Calculated properties

compound, space group, case, theory, remark, result
Br1 H1 I1 Y1, P63mc, "freestanding sheet, 4-layer slab", rVV10, doubtful, conduction band minimum below the vacuum level 2.87 eV
Fe, Fm-3m, "(1 1 1) surface plane, 9.8 Å thick layer", rMS-RPBEl, doubtful, largest single-site spin moment (m_max) 2.883 μ_B
Mg7In, C2/m, "Zn substituting for In, 1 in 4", r2SCAN+SOC, doubtful: it includes the strain energy of another functional's geometry, substitution energy 0.51 eV
Ge1 La3 Pd3, -, "slab cut parallel to the (010) plane, thickness: approx. 9 Å, indexing: ordered cell, substitution: Sc for outermost La", hybrid DFT (HSE06), -, average DOS within approximately ±0.2 eV of the Fermi level 0.585 states/eV per atom
In3 Ir2 Rh1 Zr3, P-62m, -, PBEsol+DMFT, -, theoretical VBM–CBM gap 0.00 eV
As1 Ga3 In1 P3, R3m, "(11-20) surface plane, 5.9 Å thick layer", hybrid DFT (HSE06), -, "theoretical direct gap Eg,dir 1.217 eV"
Cu1 Pd1, R-3m, "(10-10) surface plane, 9.3 Å thick layer", DFT-PBEsol, -, surface formation energy 1.92 J/m²
Pd1 Ta2, P4/nmm, "(0 0 1) surface plane, 9.3 Å thick layer", MS1, -, average DOS within approximately ±0.2 eV of the Fermi level 1.162 states/eV per atom
ScAlGe, P4/nmm, "neutral Sc interstitial, 24-atom cell", DFT (r2SCAN), -, maximum atomic displacement in the host lattice 0.293 Å
Ir1 Ni2 Zn3 Zr3, P-62m, "cobalt replacing nickel, 1 out of 6", optB88-vdW, doubtful: it includes the strain energy of another functional's geometry, substitution energy 0.17 eV
Ag1 Al1 Cd2 O4, I-42m, "(1 0 0) surface plane, 12.6 Å thick layer", r2SCAN+rVV10, -, conduction band minimum below the vacuum level 6.22 eV
Co4 Ge2 La1 Sc3 Si2, I4mm, -, r2SCAN+rVV10, -, atomic volume 16.7 Å³ per atom
Ir5 Sc1 Ti4, P4/mmm, -, DFT-PBEsol, -, formation enthalpy -0.87 eV/atom
Fe1 N1 Ti3, Cmcm, -, DFT (r2SCAN), -, average DOS within approximately ±0.2 eV of the Fermi level 0.604 states/eV per atom
Cd2 Pb6 S1 Se6 Te1, I4mm, -, DFT (r2SCAN), doubtful: the gap is so narrow that the bands may be crossed or inverted, theoretical VBM–CBM gap 0.11 eV
CoNi3Si8, Cmmm, "neutral Ni vacancy (site 2 of 2), 24-atom cell", DFT-PBEsol, -, average DOS within approximately ±0.4 eV of the Fermi level 0.256 states/eV per atom